First-principles data

cubic perovskite CsHgF$_3$ (Pm$\bar{3}$m), (100) surface, half a layer of CsF termination above HgF$_2$; r2SCAN; surface energy 0.4 J/m²
SrTiO$_3$, vacancy-assisted diffusion of substitutional S on O sites, tetragonal, q = +2; r2SCAN (remark: this method missed its lab check); migration barrier (in all three dimensions) 0.97 eV
TmP$_5$ (P2$_1$/m), (10$\bar{1}$) surface, P termination above TmP$_2$; r2SCAN; surface energy 0.8 J/m²
ZnGaAlO$_4$ (Imma), N$_\text{O}$, Wyckoff position 8i (0.23, 0.25, 0.02); r²SCAN with HSE06 band edges; zero phonon line (electron capture at charge 0) 2.92 eV; relaxation energy (electron capture at charge 0) 1.07 eV; mean phonon energy (electron capture at charge 0) 67 meV; lower bound on the Huang Rhys factor (electron capture at charge 0) 15.9; classical barrier to nonradiative capture (electron capture at charge 0) 0.81 eV; emission peak if radiative (electron capture at charge 0) 1.85 eV
Ti$_2$CN (P4/mmm), (100) surface, half a layer of TiC termination above TiN; r2SCAN; surface energy 2.4 J/m²
schafarzikite-type ZnSb$_2$O$_4$, self-trapped hole (STH); r2SCAN; trapping energy 0.32 eV; level above valence band 1.03 eV; distortion energy 0.71 eV; hopping barrier 0.08 eV
KCr5S8 (C2/m), (91-1) surface, ending in CrS3 (out of KCr5S8) over KCr4S5 (out of KCr5S8) and KCr5S8, from the bulk band edges; r2SCAN; ionization energy 5.3 eV
BaCoSn (P4/nmm); r²SCAN+rVV10; sizes of spin moments (with spin-orbit coupling, Co) 1.82 μB
Rb$_2$SrCr$_2$O$_8$ (R$\bar{3}$m), (01$\bar{1}$2) surface, O termination above Rb; r2SCAN; filled surface states above valence top 0.65 eV; tensile surface stress averaged over directions 0.7 N/m
wurtzite InAs (P6$_3$mc), V$_\text{As}$, Δμ at the growth limit of lowest defect ΔH$_f$; r²SCAN+rVV10 with HSE06 band edges; formation energy with Fermi level in mid gap 1.81 eV
Bi$_{12}$GeO$_{20}$ (I23), (310) surface, Bi (out of Bi$_2$O$_3$) termination above half a layer of O, 3 O, half a layer of O, O, BiO$_3$ (out of Bi$_2$O$_3$) and BiO; r2SCAN; surface energy 0.6 J/m²
Si-I, nearest-neighbor Ga$_\text{Si}$–C$_\text{i}$ pair; HSE06 (remark: the host may rearrange around Ga_Si–C_i(+1)); transition level above valence band (+1/0) 0.40 eV; transition level below conduction band (+1/0) 0.75 eV